Computed values

## Pd7Cu (Fm-3m)
DFT-PBEsol results
a-axis length: 7.688 Å
theoretical density: 11.82 g cm⁻³
nearest-neighbor distance averaged over all atoms: 2.718 Å

## ScCu4Sb2 (P42/mnm)
PET-OMat-S (machine-learned potential) results
G_H: 16.06 GPa
E_Hill: 45.54 GPa
stiffness matrix element C11: 105.4 GPa
stiffness matrix element C12: 79.85 GPa
stiffness matrix element C13: 79.73 GPa
stiffness matrix element C33: 153.4 GPa

## Fr9Bi2Sb (Immm)
DFT (r2SCAN) results
cell volume per atom: 54.4 Å³/atom

## Lu2AlNbO7 (Cm), under biaxial strain of +1.6% in the (001) plane
DFT-PBEsol results
theoretical min. direct gap: 4.130 eV

## AuInO2 (R-3m)
DFT (LDA) results
remark: doubtful: it includes the strain energy of another functional's geometry
E_form: -1.27 eV/atom

## Cu2HgSiS2TeSe (P1), -4.5% biaxial (001) strain at constant perpendicular cell length
optPBE-vdW results
remark: doubtful
hole eff. mass (directional harmonic avg.): 0.601 mₑ

## MnNi2 (Cm)
DFT (r2SCAN) results
net spin moment: 0.07 Bohr magnetons per atom

## Cu2NiSn (P4/mmm)
HISS results
K_0: 136 GPa

## BaPbAl4S8 (P422)
DFT-PBEsol results
theoretical min. direct gap: 3.180 eV

## LiZrPdIn (P4/nmm)
DFT (LDA) results
density of states within about 0.2 eV of the Fermi energy: 0.392 states/eV per atom

## ZrSnPt2Se8 (Pm)
rev-vdW-DF2 results
energy relative to the P2/m ordering: -26.31 meV/atom

## TaCu4Al5 (P4/mmm)
PET-OMat-S (machine-learned potential) results
remark: doubtful: it relaxed to a cell whose proportions differ from the given one's by over 8%
G_H: 38.05 GPa
E_Hill: 103.5 GPa
stiffness matrix element C11: 187.6 GPa
stiffness matrix element C12: 89.72 GPa
stiffness matrix element C13: 115.1 GPa
stiffness matrix element C33: 122.9 GPa